Simulation summary

AlMe2(OiPr) adsorbed on bare TiN(111), ending in Ti, molecular adsorbate, areal density 1.08 nm⁻²; r2SCAN+rVV10 (remark: the program warned about an electronic state; the slab's magnetism is unchecked; the slab's magnetism is probably much exaggerated; at best metastable, as a reacted form is lower in r2SCAN+rVV10); length of the shortest adsorbate-to-surface Al-Ti bond: 2.65 Å; length of the shortest adsorbate-to-surface C-Ti bond: 2.38 Å; length of the shortest adsorbate-to-surface H-Ti bond: 2.03 Å; largest-magnitude change in Al-C bond length on adsorption (signed): 0.178 Å; largest-magnitude change in C-H bond length on adsorption (signed): 0.128 Å